Computed values

With r2SCAN, we obtain for Zn2SiSe4 (I-42m) a main component V_zz of the EFG tensor at Zn of 0.52 ×10²¹ V/m², a η_Q(Zn) of 0.00, a size of the Zn NMR quadrupolar coupling C_Q of 1.54 MHz, a frequency of the uppermost Zn NQR line of 0.462 MHz, a main component V_zz of the EFG tensor at Si of 0.28 ×10²¹ V/m² and a η_Q(Si) of 0.00. Calculations on CaLa2C (No. 164) with r2SCAN yield a B_0 of 32 GPa. Calculations on Sc2IrGe3 (No. 8) with r2SCAN yield a D(E_F) of 0.49 per eV per atom. With r2SCAN, we obtain for Y2ScN3 (No. 71) an elastic modulus c44 of 139 GPa, an elastic modulus c55 of 126 GPa and an elastic modulus c66 of 141 GPa. With GW (G₀W₀@r2SCAN), we obtain for CuAu-ordered Ga2SbAs (P-4m2) a calculated electronic band gap of 0.69 eV. Experiment gives GaAs0.5Sb0.5 (alloy, F-43m) a band gap of 0.81 eV. Calculations on Rb2ZnH4 (No. 62) with r2SCAN with spin–orbit coupling yield a SOC-induced valence-band spin splitting of 0.00 meV, a valence-band spin-splitting coefficient α of 0.00 eV Å, a conduction-electron spin splitting of 0.00 meV and a conduction band spin splitting parameter α_c of 0.00 eV Å. With r2SCAN, we obtain for YAuIn2 (No. 63) a main component V_zz of the EFG tensor at Y of 2.66 ×10²¹ V/m², a η_Q(Y) of 0.63, a main component V_zz of the EFG tensor at In of 6.34 ×10²¹ V/m², a η_Q(In) of 0.37, a size of the In NMR quadrupolar coupling C_Q of 118 MHz and a frequency of the uppermost In NQR line of 19.5 MHz. Calculations on TlIrF6 (No. 166) with HSE06 yield a calculated electronic band gap of 1.60 eV. Calculations on Ra2MgNpO6 (No. 225) with r2SCAN shifted to the HSE06 gap yield a long-wavelength index of refraction of 2.03, an ε_inf of 4.12, a refractive index at a wavelength of 589 nm of 2.08, a reciprocal dispersive power of 31, a photon energy at which the direct absorption coefficient reaches 1 μm⁻¹ of 4.53 eV and a calculated energy difference ΔE (absorption onset minus band gap) of 0.55 eV. With r2SCAN+rVV10, we obtain for Ba2ScPuS6 (No. 14) a mean Bader charge on barium atoms of 1.52 e, a mean Bader charge on scandium atoms of 1.87 e, a mean Bader charge on plutonium atoms of 1.95 e and a mean Bader charge on sulfur atoms of -1.14 e. With r2SCAN, we obtain for Ta2Ni3Ge (P63/mmc) an interband contribution to ε_2 at 3 eV of 17 and an interband contribution to ε_2 at 5 eV of 9.8. Calculations on C13H16F3NO (P-1) with r2SCAN+rVV10 yield a mean Bader charge on carbon atoms of 0.29 e, a mean Bader charge on hydrogen atoms of 0.06 e, a mean Bader charge on oxygen atoms of -1.27 e, a mean Bader charge on nitrogen atoms of -1.34 e and a mean Bader charge on fluorine atoms of -0.68 e. Calculations on KNa3Zr2Se6 (No. 12) with r2SCAN+rVV10 yield a main component V_zz of the EFG tensor at K of 0.97 ×10²¹ V/m², a η_Q(K) of 0.03, a size of the K NMR quadrupolar coupling C_Q of 1.41 MHz, a frequency of the uppermost K NQR line of 0.704 MHz, a main component V_zz of the EFG tensor at Zr of -1.26 ×10²¹ V/m² and a η_Q(Zr) of 0.13. Calculations on BiSn4Te7 (P-3m1) with r2SCAN+rVV10 yield a Te 5s orbital occupancy per atom of 1.8, an occupied Te 5s band center relative to the Fermi level of -11.15 eV, a Te 5p orbital occupancy per atom of 4.2 and an occupied Te 5p band center relative to the Fermi level of -2.64 eV. Calculations on BaMgAg (No. 189) with r2SCAN yield a B_0 of 27 GPa. Calculations on SrEuZnTe3 (No. 63) with r2SCAN+rVV10 yield an on-site magnetic moment m_Eu of 6.89 Bohr magnetons.